Calculated properties

formula, space group, system, functional, surface energy per unit area [J/m2]
NiSiO3, C2/c, (010) surface, DFT (r2SCAN), 1.2